DFT results

crystal & symmetry & case & experimental value & method & remark & net magnetization [μB per atom] \\
\hline
α-cobalt & P6$_3$/mmc & - & saturation moment per atom = 1.7 μB (bulk) & DFT (PBE) & - & 1.58 \\
MnTe$_2$Zn(11$\bar{2}$0) & R3m & 8.7 Å thick film & - & DFT (PBEsol) & not the ground state & 1.25 \\
NbO$_8$Ru$_2$V & Immm & - & - & DFT (r2SCAN) & - & 0.33 \\
hcp nickel(0001) & P6$_3$/mmc & 18.4 Å thick film & - & DFT (PBE) & - & 0.61 \\
Fe$_3$Mn & Cmmm & - & - & DFT (PBEsol) & - & 1.77 \\
CdI2-type iron(II) iodide & - & - & - & rev-vdW-DF2 & not the ground state & 1.33 \\
Hf$_2$O$_8$TiV & P$\bar{1}$ & - & - & AM05 & - & 0.08 \\
B27 iron monoboride(001) & - & 6.0 Å thick film & - & DFT (PBE) & - & 0.91 \\
FeMnO$_8$Ta$_2$ & Cm & - & - & DFT (PBEsol) & - & 0.68 \\
vanadium monoselenide(11$\bar{2}$0) & P6$_3$/mmc & 5.5 Å thick film & - & r2SCAN+rVV10 & not the ground state & 0.26 \\
molybdenum ditelluride & Pa$\bar{3}$ & - & - & DFT (r2SCAN) & - & 0.68 \\
FeRu(110) & Pm$\bar{3}$m & 10.5 Å thick film & - & DFT (PBEsol) & - & 1.54 \\
CrMnTe$_2$ & P$\bar{3}$m1 & - & - & DFT (PBEsol) & - & 1.78 \\
lithium manganese phosphate & I$\bar{4}$ & - & - & DFT (LDA) & - & 0.71 \\
B2 MnPd & Pm-3m & (110) surface, 8.7 Å film & - & LDA (VWN) & not the ground state & 2.22 \\
CoCu$_4$(100) & C2/m & 11.0 Å thick film & - & DFT (PBEsol) & - & 0.29 \\
BCoFe & Fmmm & - & - & DFT (PBEsol) & - & 0.95 \\
AlBiV & P3$_1$12 & - & - & DFT (LDA) & - & 0.16 \\
CsCl-type FeV(110) & - & 6.0 Å thick film & - & DFT (LDA) & - & 0.00 \\
manganese(II) oxide & - & (001)-oriented film, ~11 Å thick, outermost Mn replaced by Mg & - & DFT (PBEsol) & - & 1.39 \\
TiAu3 & I4/mmm & (100) surface, 4.3 Å film & - & DFT (PBE) & - & 0.16 \\
AsMnO$_3$(11$\bar{2}$0) & R3m & 5.5 Å thick film & - & DFT (PBEsol) & - & 0.80 \\
AlVSe2S2 & Pm & sheet, 2 layers & - & DFT (LDA) & - & 0.04 \\
lithium cuprate(010) & Immm & 5.6 Å thick film & - & DFT (PBE) & doubtful & 0.20 \\